Calculated properties

| formula | space group | functional | E_mix (ref. CdSnAs₂ and CdGeAs₂, both I4̄2d) [meV per atom] |
|---|---|---|---|
| ordered CdSn₀.₅Ge₀.₅As₂ | I4̄, tetragonal | rSCAN | 3.400 |